DFT results

r2SCAN+rVV10 predicts that Ru_5/ZrN(100) (clean surface) (without surface reaction) (remark: this method missed its lab check) has an energy of the heaped or upright form less the flat-lying form of -0.93 eV. GGA-PBEsol predicts that In_5 cluster supported on a WSe₂ monolayer (without surface reaction) (remark: the same calculation in r2SCAN+rVV10 missed its lab check; a larger cell may hold a lower, longer shape) has an energy of the heaped or upright form less the flat-lying form of -0.09 eV. rev-vdW-DF2 gives a 4-atom Al cluster on bare α-Al2O3(0001) (unreacted with the surface) (remark: the same calculation in r2SCAN+rVV10 missed its lab check; the flat form isn't level) an energy of the heaped or upright form less the flat-lying form of -0.50 eV. RPBE predicts that Mo_4 on O-terminated TiN(111), O filling every site of the next N layer (without surface reaction) (remark: the same calculation in r2SCAN+rVV10 missed its lab check; an idealized termination) has an energy of the heaped or upright form less the flat-lying form of 0.32 eV. rev-vdW-DF2 predicts that Cu 3-atom cluster on α-cristobalite SiO₂(101) with 4.9 F per square nanometre (without surface reaction) (remark: the same calculation in r2SCAN+rVV10 missed its lab check; the flat form isn't level) has an energy of the heaped or upright form less the flat-lying form of -0.11 eV. GGA-PBEsol predicts that a 5-atom Ni cluster on a free monolayer of MoS2, with one top S in 16 missing (unreacted with the surface) (remark: the same calculation in r2SCAN+rVV10 missed its lab check; rests on an intact structure that is metastable against reacting with the surface) has an energy of the heaped or upright form less the flat-lying form of 0.72 eV. r2SCAN+rVV10 predicts that 4-atom Pt nanocluster on ML h-BN (without surface reaction) (remark: this method missed its lab check; a much lower form may have been missed; the flat form may be barely stable, or a saddle) has an energy of the heaped or upright form less the flat-lying form of -2.23 eV. GGA-PBEsol gives 3-atom Ag cluster on H-passivated Si(111) with one H per surface Si atom (without surface reaction) (remark: the same calculation in r2SCAN+rVV10 missed its lab check; the flat form isn't level) an energy of the heaped or upright form less the flat-lying form of -0.54 eV.